{"compound": "Co4Fe", "space_group": "P-3m1", "system": "(0001) surface plane, thickness t = 20.2 Å", "method": "r²SCAN", "γ_surf [J/m2]": 2.37}